Compound	Symmetry	Theory	States at the Fermi level [per eV per atom]
Ta3Au4	I4/mmm, tetragonal	r2SCAN	0.70
V2Rh5Pt5	C2/m	r2SCAN	0.88
TiTa6Ru5	Cmmm	r2SCAN	0.66
YAm4O9	Imm2	r2SCAN	0.58
In2Ga9Sn	P4/mmm	r2SCAN	0.39
PdAu4Zn	C2/m, monoclinic	r2SCAN	0.31
Sc3Mg2Cu	P4/mmm, tetragonal	r2SCAN	0.64
ordered Y3PtTe1.5Se0.5	C2/m, monoclinic	r²SCAN+rVV10	0.50